DFT results

Within GW (G₀W₀@PBE), AlB3N4 (P-6m2) is found to have a computed band gap Eg of 4.70 eV.